Simulation summary

N2O adsorbed on Rh(111) was studied in detailed balance with unit sticking on optB88-vdW//rev-vdW-DF2 (remark: the same calculation in rev-vdW-DF2 missed its lab check on binding energies), where its log10(k<sub>d</sub>/s⁻¹) for desorption at 200 °C equals 10.4, its log10(k<sub>d</sub>/s⁻¹) for desorption at 300 °C equals 11.4 and its log10(k<sub>d</sub>/s⁻¹) for desorption at 400 °C equals 12.1.

CH3CH2CH3 adsorbed on Ru/Si-terminated CsCl-type RuSi(110) was studied in detailed balance with unit sticking on optB88-vdW//rev-vdW-DF2 (remark: the same calculation in rev-vdW-DF2 missed its lab check on binding energies), where its log10(k<sub>d</sub>/s⁻¹) for desorption at 200 °C equals 11.0, its log10(k<sub>d</sub>/s⁻¹) for desorption at 300 °C equals 11.7 and its log10(k<sub>d</sub>/s⁻¹) for desorption at 400 °C equals 12.1.

CH3NCH2 adsorbed on Co(0001) was studied in detailed balance with unit sticking on r2SCAN+rVV10//rev-vdW-DF2 (remark: the same calculation in rev-vdW-DF2 missed its lab check on binding energies), where its log10(k<sub>d</sub>/s⁻¹) for desorption at 200 °C equals 0.2, its log10(k<sub>d</sub>/s⁻¹) for desorption at 300 °C equals 3.3 and its log10(k<sub>d</sub>/s⁻¹) for desorption at 400 °C equals 5.4.

CH<sub>3</sub>Cl adspecies on the Si termination of tetragonal MoSi<sub>2</sub>(112) was studied in detailed balance with unit sticking on r2SCAN+rVV10//rev-vdW-DF2 (remark: the same calculation in rev-vdW-DF2 missed its lab check on binding energies), where its log10(k<sub>d</sub>/s⁻¹) for desorption at 200 °C equals 10.7, its log10(k<sub>d</sub>/s⁻¹) for desorption at 300 °C equals 11.2 and its log10(k<sub>d</sub>/s⁻¹) for desorption at 400 °C equals 11.6.